At the PBEsol level, tetragonal HgPbSe2 in I-42d, tetragonal shows a lowest optical phonon at the zone centre (negative if imaginary) of 19.47 cm⁻¹, a mean electronic relative permittivity of 9.949 and a long-wavelength refractive index (mean over directions) of 3.154. At the EAM (force field) level, tetragonal Ni4Cu3W in I4/mmm, tetragonal shows a lowest optical phonon at the zone centre (negative if imaginary) of 131.8 cm⁻¹. At the PET-OMat-S (machine-learned potential) level, rhombohedral CoPt2NiSc4 in R-3m, rhombohedral shows a lowest optical phonon at the zone centre (negative if imaginary) of 63.55 cm⁻¹. At the rev-vdW-DF2 level, monoclinic InPO in C2/m, monoclinic shows a lowest optical phonon at the zone centre (negative if imaginary) of 81.65 cm⁻¹.